| Compound | Space group | System | Functional | Remark | Result |
|---|---|---|---|---|---|
| non-crystalline In–Ga–Zn oxide with [In]:[Ga]:[Zn] = 5:1:3 | - | O atom (bonded to 1 In, 1 Ga and 2 Zn; 3.03 Å from the defect) at interstitial H (charge -1; as a hydroxyl; nearest metals Zn at 2.3 Å, Zn at 2.4 Å, In at 2.5 Å, Zn at 2.7 Å and Ga at 2.8 Å) | LAK on r2SCAN geometries | such values missed their lab check; a learned potential made the glass; the structure isn't a minimum in HSE06; it may ionize in a larger cell; metals trap two of the electrons, and in HSE06 such forms are almost never as stable as charge +1; includes a lasting rearrangement of the glass | quadrupole coupling C_Q of ¹⁷O -2.30 MHz |
| monoclinic gallia | - | Ca$_{\mathrm{Ga}}$–Cl$_{\mathrm{O}}$, charge +2, spin 1, on the Ga site with 4 O at a mean 1.84 Å and the O site with 3 Ga at a mean 1.91 Å, about C1 symmetry, nucleus: Cl with 2 Ga at 2.36 Å and 1 Ca at 2.60 Å, part of the defect, 3.13 Å from the atom with the most spin | HSE06 hybrid DFT | - | quadrupole coupling eQVzz/h of ³⁵Cl 14.6 MHz; field-gradient asymmetry η 0.18; net spin on the atom (in its Voronoi cell) 0.008 electrons; net p spin on the atom (in its PAW sphere) 0.007 electrons |
| H-terminated Ge(111) (one H per surface Ge atom) | - | etch step (*Ge)GeF3 + HCl(g) → *GeH + GeClF3(g) (HCl breaking the last Ge-Ge back bond; once the site has reacted with 2 HF), 1.25 nm² slab model | transition-state theory on HSE06-D3(BJ)//r2SCAN+rVV10 with a ωB97M-V cluster correction | r2SCAN+rVV10 missed its lab check on barriers; its electronic state is in doubt | log10 of the rate of crossing the barrier in s⁻¹ (from the gas at 1 Torr, per free site, 25 °C) -37.8; log10 of the rate of crossing the barrier in s⁻¹ (from the gas at 1 Torr, per free site, 250 °C) -20.2; log10 of the rate of crossing the barrier in s⁻¹ (from the gas at 1 Torr, per free site, 600 °C) -10.7; log10 of the rate constant of crossing the barrier in s⁻¹ (from the adsorbed state, 25 °C) -33.2; log10 of the rate constant of crossing the barrier in s⁻¹ (from the adsorbed state, 250 °C) -13.6; log10 of the rate constant of crossing the barrier in s⁻¹ (from the adsorbed state, 600 °C) -3.2 |
| the reaction Ir(EtCp)(cod)* → Ir(EtCp)* + cod* on Ir(211) precovered with 7.7 O per nm² | - | 1.82 nm² cell, cod: 1,5-cyclooctadiene | harmonic transition-state theory on optB88-vdW//rev-vdW-DF2 | the same calculation in rev-vdW-DF2 missed its lab check on clean surfaces' barriers; may be too fast, as any rise to the separated fragments isn't counted | log10 of the forward rate constant in s⁻¹ (200 °C) 1.4; log10 of the forward rate constant in s⁻¹ (300 °C) 3.6; log10 of the forward rate constant in s⁻¹ (400 °C) 5.2 |
| solid TiZr(C5H11NO2)3(C3H7O)2 (C5H11NO2 has SMILES CN(CC[O-])CC[O-], C3H7O has SMILES CCC[O-]) | - | molecular solid, space group C2/c, 4 f.u. per primitive cell, ordered approximation to the disordered crystal | PBE0-D4//rev-vdW-DF2 | the same calculation in rev-vdW-DF2 missed its lab check on differences between like compounds | static sublimation energy (no vibrations) 143.6 kJ/mol; sublimation enthalpy at 298 K (estimated as the static energy minus 2RT) 138.7 kJ/mol; D4 dispersion part of the static sublimation energy 156.6 kJ/mol |
| non-crystalline In–Ga–Zn oxide with [In]:[Ga]:[Zn] = 1:3:2 | - | Ga atom (neighbours O at 1.84, 1.84 and 1.90 Å; nearest metal Ga at 2.73 Å; 2.52 Å from the defect) with the most spin in its sphere at an O vacancy (charge +1; the missing O was bonded to 3 Ga; nearest metals Ga at 2.1 Å, Ga at 2.5 Å, Ga at 2.6 Å, Zn at 2.7 Å and Ga at 3.5 Å) | r2SCAN meta-GGA | a learned potential made the glass; this form is never the stable one in HSE06 | net s spin on the atom (in its PAW sphere) 0.100 electrons; net p spin on the atom (in its PAW sphere) 0.100 electrons; net d spin on the atom (in its PAW sphere) 0.010 electrons |
| wurtzite GaN | P63mc | As on N's site next to B on Ga's site, charge +1, spin 1/2, about Cs symmetry, nucleus: As with 1 B at 2.22 Å and 3 Ga at 2.30 to 2.31 Å, part of the defect and with the most spin | HSE06 hybrid DFT | - | quadrupole coupling eQVzz/h of ⁷⁵As 241 MHz; field-gradient asymmetry η 0.03; net spin on the atom (in its Voronoi cell) 0.377 electrons; net s spin on the atom (in its PAW sphere) 0.010 electrons; net p spin on the atom (in its PAW sphere) 0.245 electrons; net d spin on the atom (in its PAW sphere) 0.001 electrons |
| SiH$_2$Cl$_2$(a) → SiHCl$_2$(a) + H(a) on Si-terminated NbSi$_2$(10-12) predosed to a coverage of 5.2 I atoms/nm² | - | lateral cell area: 1.53 nm² | rev-vdW-DF2 | this method missed its lab check on clean surfaces' barriers; the layer rearranges into a higher form than its reference, and a lower one may exist; the barrier may be far too high, as the top wasn't joined to the reactant; no saddle, as the path falls straight to the products | energy of the proposed path's top above the separately adsorbed products 0.69 eV |
| amorphous GaZnO_x (Ga/Zn = 2/1) | - | Ga atom (bonded to 4 O; 3.16 Å from the defect) at interstitial H (charge -1; as a hydroxyl; nearest metals Ga at 2.4 Å, Ga at 2.6 Å, Ga at 2.8 Å, Ga at 2.9 Å and Ga at 3.1 Å) | r2SCAN meta-GGA | such values missed their lab check; a learned potential made the glass; metals trap two of the electrons | quadrupole coupling C_Q of ⁷¹Ga 18.0 MHz; field-gradient asymmetry η 0.43 |
| NH$_2$NH on Br-precovered Mo(321) (6.3 Br/nm²) | - | lateral cell area: 1.11 nm² | rev-vdW-DF2 | - | net Bader charge on the adsorbate -0.44 e; work function change on adsorption -0.30 eV; highest harmonic wavenumber of the adsorbate 3305 cm-1 |
| adsorbed layer of atomic fluorine on the Al-terminated NiAl(100) surface | - | 4.5 F/nm² | r2SCAN+rVV10 on rescaled rev-vdW-DF2 geometries | the same calculation in rev-vdW-DF2 missed its lab check on pure metals; the clean slab may be magnetic; metastable, as a structure with another adatom moved lies lower | mean adsorption energy per F atom (F taken from gaseous HF minus ½ H2, negative if exothermic) -2.24 eV |
| F_O defect in amorphous In$_2$O$_3$ | - | on a fourfold-coordinated O site with In neighbors at 2.12, 2.12, 2.18 and 2.25 Å in the defect-free host | HSE06 (relaxed in HSE06) | a learned potential made the glass; not checked against measurements; one site in one model | Fermi level, counted upwards from the conduction band minimum, at which the ion takes two electrons and parts into a neutral O vacancy and a distant ion (charge +1) 0.99 eV |
| ordered Hf$_{0.5}$Zr$_{0.5}$O$_2$ | Pc | Al$_{\mathrm{Zr}}$–Ga$_{\mathrm{Hf}}$, polar orthorhombic phase, Hf and Zr in alternate (001) planes, charge -1, spin 1/2, about C1 symmetry, nucleus: Ga with 5 O at 1.92 to 2.12 Å, part of the defect, 2.31 Å from the atom with the most spin | HSE06 hybrid DFT | this charge is never the stable one | quadrupole coupling eQVzz/h of ⁶⁹Ga 35.0 MHz; field-gradient asymmetry η 0.30; net spin on the atom (in its Voronoi cell) -0.004 electrons; net s spin on the atom (in its PAW sphere) -0.001 electrons; net p spin on the atom (in its PAW sphere) -0.002 electrons |
| W | Pm-3n | dissolved Mn | PBEsol on r2SCAN geometries | the same calculation in r2SCAN missed its lab check on differences between solutes | equilibrium activation energy of diffusion by vacancies, from its most stable site 6.51 eV |
| zinc-blende GaAs | F-43m | N on As's site next to Sn on Ga's site, charge -1, C3v symmetry, local vibrational mode: the only one, 2-fold degenerate | r2SCAN meta-GGA | - | isotope shift of the harmonic wavenumber (¹⁵N in place of ¹⁴N at the defect's N) -18.7 cm-1 |
| AlN(10-10), with one NH2 on each top Al and one H on each top N | - | those unreacted N-H bonds that were held in place (5 per cell) around the step N-H* + MoO2Cl2 → N-MoO2Cl* + HCl, 0.9 nm² cell | finite-field PBEsol | not checked against measurements; each bond is taken as a local mode | summed infrared intensity of their stretches (before the step, field normal to the surface) 115 km/mol |